Computed values

Calculations on CoMgRuZr [#216] with DFT-r2SCAN yield a computed bandgap energy of 0.00 eV.
Calculations on RuTa5 [#65] (+4.5% shear strain between [010] and [100]) with HISS+SOC yield a computed bandgap energy of 0.00 eV.
Calculations on ordered Zr0.75Ti0.25Se2 [#65] with DFT (LDA) yield a computed bandgap energy of 0.00 eV.
With HSEsol, we obtain for ordered Hg0.75Zn0.25Te [#38] a computed bandgap energy of 0.21 eV.
With DFT-HSE06, we obtain for BaYMn2O6 [P4/mmm] a computed bandgap energy of 0.00 eV.
Calculations on C10H14MgN4O8 [P-1] (at 2 GPa) with r2SCAN+D3(BJ) yield a computed bandgap energy of 3.43 eV.
Calculations on WFeCo6 [I4/mmm] (on the lattice of WFeIr6) with DFT-PBEsol yield a computed bandgap energy of 0.00 eV.
Calculations on Cr3Si-type Nb3Si (+2.4% biaxial strain in the (111) plane) with vdW-DF2 yield a computed bandgap energy of 0.00 eV. Experimentally, unstrained Nb3Si (A15, Pm-3n) has a band gap of 0 eV (a metal, no gap).
Calculations on MnNi3Se2S2 [Cmm2] with DFT-r2SCAN yield a computed bandgap energy of 0.00 eV.
Calculations on In4AlN5 [Cm] (-1.5% biaxial strain in the (001) plane) with DFT-HSE06 yield a computed bandgap energy of 1.12 eV.
With DFT-HSE06, we obtain for Cd2InSc3 [#123] a computed bandgap energy of 0.00 eV.
Calculations on Au3PdSn6 [#156] (-2.4% biaxial strain in the (0001) plane) with DFT (LDA) yield a computed bandgap energy of 0.00 eV.
With r2SCAN+SOC, we obtain for Cl5O2U2 [#65] (remark: doubtful) a computed bandgap energy of 0.00 eV.
With PBEsol+DMFT, we obtain for ferroelectric LiNbO3 [R3c] (+6.75% shear strain between [0001] and [11-20]) a computed bandgap energy of 4.79 eV. Measurements on unstrained LiNbO3 (R3c) find an optical gap of 3.78 eV.
Calculations on Ge3Hf5 [#193] (-0.5% biaxial strain in the (0001) plane) with DFT-r2SCAN yield a computed bandgap energy of 0.00 eV. Measurements on unstrained Ge3Hf5 (P63/mcm) find a band gap of 0 eV (metallic, no gap).
With DFT-HSE06, we obtain for Mn3AuN [P-4m2] a computed bandgap energy of 0.00 eV.